DFT results

With vdW-DF-cx, we obtain for cubic Al2Pt (Fm-3m, cubic) (lattice parameters set to Al2Cu values) a DOS near EF (about ±0.2 eV) of 0.376 states/eV per atom and an average vF of 10.12 10⁵ m/s. With optB88-vdW, we obtain for orthorhombic V3NbC4 (Cmmm, orthorhombic) a DOS near EF (about ±0.2 eV) of 0.507 states/eV per atom. With RPBE, we obtain for Cu3Al2 (C2/m) a DOS near EF (about ±0.2 eV) of 0.211 states/eV per atom. With AM05, we obtain for BiSb (P63mc) (remark: doubtful) a DOS near EF (about ±0.2 eV) of 0.239 states/eV per atom and an average vF of 3.213 10⁵ m/s. Calculations on SiGe2C (P-4m2) with GGA-PBEsol yield a DOS near EF (about ±0.2 eV) of 0.071 states/eV per atom. Calculations on orthorhombic CoPd3Ni2 (Amm2, orthorhombic) (+1% (001) biaxial strain) with GGA-PBEsol yield a DOS near EF (about ±0.2 eV) of 1.493 states/eV per atom, a near-EF spin polarization of -78.33 %, a largest local spin magnetic moment μ_spin of 2.001 μ_B, an E(ε) − E(0) of 2.309 meV per atom and an average in-plane normal stress (+ tensile, − compressive) of 3.031 GPa. With revPBE, we obtain for monoclinic NiCoB2 (P21/m, monoclinic) a DOS near EF (about ±0.2 eV) of 0.493 states/eV per atom. Calculations on cubic W6GaAl (Pm-3, cubic) ([110] axis strained uniaxially by +2.4%) with GGA-PBEsol yield a DOS near EF (about ±0.2 eV) of 0.401 states/eV per atom, an E(ε) − E(0) of 8.797 meV per atom and a σ_uniaxial (tensile > 0) of 7.739 GPa. With LAK, we obtain for trigonal TiMo3CN3 (P3m1, trigonal) (+0.8% (0001) biaxial strain) a DOS near EF (about ±0.2 eV) of 0.322 states/eV per atom. Calculations on trigonal Si6O (P-31m, trigonal) with rev-vdW-DF2 yield a DOS near EF (about ±0.2 eV) of 0.351 states/eV per atom. Calculations on β-nickel monoaluminide (lattice parameters set to NiMn values) with GGA-PBE yield a DOS near EF (about ±0.2 eV) of 0.445 states/eV per atom, an average vF of 7.031 10⁵ m/s and a largest local spin magnetic moment μ_spin of 0.000 μ_B. With revPBE, we obtain for monoclinic CoPt3GeSi3 (Pm, monoclinic) ([100] axis strained uniaxially by -1.5%) a DOS near EF (about ±0.2 eV) of 0.306 states/eV per atom. With LAK, we obtain for tetragonal Sn2NbTiO6 (I4mm, tetragonal) a DOS near EF (about ±0.2 eV) of 0.212 states/eV per atom. With GGA-PBEsol, we obtain for hexagonal close-packed strontium (remark: doubtful) a DOS near EF (about ±0.2 eV) of 1.305 states/eV per atom. Calculations on hexagonal Ba2CuSe3 (P-6, hexagonal) with LDA (remark: doubtful: the average over energy may be far from the value at the Fermi level itself, and can even change the other way) yield a DOS near EF (about ±0.2 eV) of 0.965 states/eV per atom. With r²SCAN, we obtain for orthorhombic W3Cu (Cmmm, orthorhombic) (at 4.5 gigapascals) a DOS near EF (about ±0.2 eV) of 0.598 states/eV per atom and an average vF of 5.080 10⁵ m/s. With SCAN, we obtain for Li2NbOsSe6 (R3) a DOS near EF (about ±0.2 eV) of 0.631 states/eV per atom. Calculations on tetragonal FeNi3AgAl3 (P4mm, tetragonal) with GGA-PBE yield a DOS near EF (about ±0.2 eV) of 0.636 states/eV per atom. With GGA-PBE, we obtain for ZnSc2PbO6 (P-6m2) (on the lattice of ZnIn2PbO6) (remark: doubtful) a DOS near EF (about ±0.2 eV) of 0.103 states/eV per atom. Calculations on cubic niobium nitride (NbN) (Fm-3m, cubic) with GGA-PBEsol yield a DOS near EF (about ±0.2 eV) of 0.435 states/eV per atom and an average vF of 8.961 10⁵ m/s. Calculations on hexagonal BeCe2As2Te (P-6m2, hexagonal) (at 3 gigapascals) with GGA-PBEsol (remark: doubtful) yield a DOS near EF (about ±0.2 eV) of 2.143 states/eV per atom and a near-EF spin polarization of 92.25 %. Calculations on β-diniobium nitride (P-31m, trigonal) with WC (remark: doubtful: the k-mesh, or the interpolation on it, may be too coarse) yield a DOS near EF (about ±0.2 eV) of 0.385 states/eV per atom. With GGA-PBE, we obtain for hexagonal Mg3Ir (P63/mmc, hexagonal) (+1.5% (0001) biaxial strain) a DOS near EF (about ±0.2 eV) of 0.328 states/eV per atom. With GGA-PBEsol, we obtain for orthorhombic AgLiTa2S6 (Cmmm, orthorhombic) a DOS near EF (about ±0.2 eV) of 0.210 states/eV per atom.